Computed values

When hcp Ca (P6$_3$/mmc, No. 194) (unrelaxed symmetry: Cmcm) is calculated with DFT (r2SCAN), the mean density of states in a window of roughly ±0.2 eV centred on E$_F$ is 1.169 states/eV per atom, the average Fermi velocity is 4.219 10⁵ m/s, the directionally averaged bare plasma frequency is 3.822 eV, the basal-plane Drude plasma energy ħω_p is 3.576 eV, the Drude plasma energy ħω_p along the c axis is 4.273 eV and the orientationally averaged ρλ figure of merit is 16.73 10⁻¹⁶ Ω m².